lead germanide (PbGe11) (space group P3m1, #156), V_Ge (q = 0) center (site 3 of 11), 48-atom supercell
functional: PBEsol
remark: doubtful
DOS near EF (about ±0.4 eV): 0.212 states/eV per atom

TaSiC2 (space group P3m1, #156), vanadium substitutional on tantalum (site 2 of 2), 12.5% V doping
functional: PBE
DOS near EF (about ±0.4 eV): 0.264 states/eV per atom

MgAgSb (space group F-43m)
functional: LDA
DOS near EF (about ±0.4 eV): 0.147 states/eV per atom

TaWS2Se2 (space group P3m1, #156)
functional: optB88-vdW
DOS near EF (about ±0.4 eV): 0.368 states/eV per atom